{"compound": "LuIn3", "space_group": "Pm-3m, cubic", "method": "PET-OMat-S (machine-learned potential)", "E_f [eV per atom]": -0.33}
{"compound": "Cd3ZnSe2Te2", "space_group": "P3m1, trigonal", "method": "PBEsol", "mean atomic volume [Å³ per atom]": 29.9}
{"compound": "Fe2Co3Ni3", "space_group": "P-4m2, tetragonal", "system": "[110]–[001] shear strain: +1.5%", "method": "PBEsol", "mean NN distance [angstrom]": 2.434, "shortest Co–neighbor distance in the first coordination shell [angstrom]": 2.432, "maximum distance from Co to its first-shell neighbors [angstrom]": 2.480}
{"compound": "Ag2Cu2Al", "space_group": "R3m, rhombohedral", "system": "+2.4% [0001] uniaxial strain", "method": "EAM (force field)", "strain energy [meV atom⁻¹]": 2.886, "axial stress under uniaxial loading (tensile positive) [GPa]": 2.518}